With r2SCAN, we obtain for Sr3Hg2SnGe (space group C2/c) (remark: doubtful: it includes the strain energy of another functional's geometry) a formation energy referenced to the Immm phases of Sr₃Hg₂Sn₂ and Sr₃Hg₂Ge₂ of 7.585 meV atom⁻¹.

With r2SCAN, we obtain for Sr₆Hg₄Sn₃Ge (space group C2) (remark: doubtful: it includes the strain energy of another functional's geometry) a formation energy referenced to the Immm phases of Sr₃Hg₂Sn₂ and Sr₃Hg₂Ge₂ of 3.033 meV atom⁻¹.